DFT results

## bare Mo(110), reaction Mo(CO)6 → Mo(CO)5* + CO* at a full inhibitor layer of C6H6 (bound by C6H6 → C6H5* + ½ H2; 2.6 per nm²), less one molecule per cell,, 1.54 nm² cell, gas at 10 Pa
transition-state theory on r2SCAN+rVV10 results
remark: not checked against measurements; no saddle was found; the products lie above the transition state; with estimated vibrations
log10 of the forward rate per site in s⁻¹, ignoring the reverse reaction (250 °C): 4.2